Simulation summary

* Sc2Te5O13 (P-1), (001) surface: r2SCAN+D4 IP 5.7 eV
* Sb₂Te₃ (antimony(III) telluride) (P3̄m1, trigonal), (0001) surface: r2SCAN+rVV10 IP 5.1 eV
* cubic scandium mononitride(100) surface: r²SCAN IP 3.7 eV
* MgCdSe₂(110) surface (I4̄2d, tetragonal): r2SCAN+rVV10 IP 6.3 eV
* MgAl₂S₄ (magnesium thioaluminate) (P3̄m1, trigonal), (0001) surface: r2SCAN+rVV10 IP 5.6 eV
* ZrSnSe₃(001) surface (Pnma, orthorhombic): r2SCAN+rVV10 IP 5.4 eV
* Ag₂HgGeS₄(010) surface (Pc, monoclinic): r²SCAN IP 5.9 eV
* BaSbSe₂F(001) surface (P1̄, triclinic): r2SCAN+rVV10 IP 5.8 eV
* InGaN2 (I-42d), (102) surface: r2SCAN+rVV10 IP 5.6 eV
* K₃Ca₂TaO₆(101̄) surface (C2/m, monoclinic): r²SCAN IP 3.7 eV
* InAl₂₆P₂₇(110) surface (F4̄3m, cubic): r²SCAN IP 6.0 eV
* Ba₂₄MnZr₅O₃₆(112̄0) surface (P3̄, trigonal): r²SCAN IP 3.3 eV
* AlRuO₄(111̄) surface (P2₁/c, monoclinic): r²SCAN IP 6.9 eV
* wolframite-type InVO4 (P2/c), (010) surface: r²SCAN IP 7.6 eV
* Ag₂SnSeS₂(100) surface (Cmc2₁, orthorhombic): r²SCAN IP 5.6 eV
* Li₂Sn₂S₃(110) surface (C2/m, monoclinic): r2SCAN+rVV10 IP 4.2 eV
* Cu₂GaAlO₄(111̄) surface (P2/m, monoclinic): r²SCAN IP 4.8 eV
* K₃I₂Br(101̄2) surface (P3̄m1, trigonal): r2SCAN+rVV10 IP 5.8 eV
* BiInTa₂O₈(100) surface (P2/c, monoclinic): r²SCAN IP 4.5 eV
* yavapaiite-type BaGe(PO4)2 (C2/m), (11-2) surface: r²SCAN IP 7.6 eV
* Gd₃RuO₇(101) surface (Cmcm, orthorhombic): r2SCAN+rVV10 IP 5.3 eV
* Ba₂Cu₂O₃(111) surface (C2/m, monoclinic): r²SCAN IP 3.5 eV
* YWN₃(110) surface (C2/c, monoclinic): r²SCAN IP 5.4 eV
* Rb₂SnSi₃O₉(101̄0) surface (P6₃/m, hexagonal): r²SCAN IP 6.3 eV
* NbO(AsO₄) (P4/n, tetragonal), (001) surface: r²SCAN IP 9.3 eV
* Ba₃Fe₂O₆(001) surface (I4/mmm, tetragonal): r²SCAN IP 3.3 eV
* Ni2Mn3O8 (C2/m), (100) surface: r2SCAN+U IP 5.9 eV
* NaYIrO4 (Pnma), (110) surface: r²SCAN IP 3.4 eV
* Rb3As (P63/mmc), (10-10) surface: r2SCAN+rVV10 IP 1.9 eV
* TaNb₂O₇F(100) surface (Cmmm, orthorhombic): r²SCAN IP 7.5 eV
* BaHf₄N₆(130) surface (Cmcm, orthorhombic): r²SCAN IP 3.3 eV
* rorisite (CaClF) (P4/nmm), (001) surface: r²SCAN IP 8.4 eV